First-principles data

PBEsol run on Sc4H11F (space group Cm) finished: bulk modulus = 103 GPa
MEAM (force field) run on Ti-Ni compound Ti2Ni3 (space group Cmcm) (remark: doubtful: it relaxed to a cell whose proportions differ from the given one's by over 8%) finished: bulk modulus = 136 GPa
HSE06 run on ZrScC4 (space group P6/mmm) finished: bulk modulus = 270 GPa
HSE06 run on Be2 S1 Te3 Zn2 (space group R3m) finished: bulk modulus = 59 GPa
PET-OMat-S (machine-learned potential) run on ZrCrN2 (space group P-6) finished: bulk modulus = 200 GPa
PET-OMat-S (machine-learned potential) run on Co2WSi3 (cobalt tungsten silicide) (space group P-4m2) finished: bulk modulus = 199 GPa
PET-OMat-S (machine-learned potential) run on Pt-Cu-Zn compound Pt4CuZn3 (space group I4/mmm) finished: bulk modulus = 176 GPa
r2SCAN run on Mg4LaGe3 (magnesium lanthanum germanide) (space group P4/mmm) finished: bulk modulus = 61 GPa
PET-OMAD-S (machine-learned potential) run on Sc2CuGa3 (space group P3m1) finished: bulk modulus = 88 GPa
GAM run on RaO (radium oxide) (space group P63/mmc) finished: bulk modulus = 56 GPa
PET-OMat-S (machine-learned potential) run on Pb5Se4Te (space group I4/m) finished: bulk modulus = 43 GPa
PET-OMat-S (machine-learned potential) run on Ca2PtZn2 (space group Immm) finished: bulk modulus = 54 GPa
PBEsol run on Ti2Cd (space group P63/mmc) finished: bulk modulus = 99 GPa
SevenNet-0 (machine-learned potential) run on Ti-Nb-Pd compound TiNb3Pd12 (space group P-3m1) finished: bulk modulus = 190 GPa
PBEsol run on RaMgBiH (radium magnesium bismuth hydride) (space group P3m1) finished: bulk modulus = 33 GPa
SevenNet-0 (machine-learned potential) run on HfFe2Ge (space group Fm-3m) finished: bulk modulus = 180 GPa